Calculated properties

We ran an optimally tuned hybrid (PBE-based, with a spin-orbit correction) on β-lead(II) oxide and found that its offset of the lowest direct gap above the band gap, calculated with the optimally tuned hybrid is 0.30 eV.

We ran an optimally tuned hybrid (PBE-based, with a spin-orbit correction) on Rb2LiNbS4 (space group Fddd) and found that its offset of the lowest direct gap above the band gap, calculated with the optimally tuned hybrid is 0.00 eV.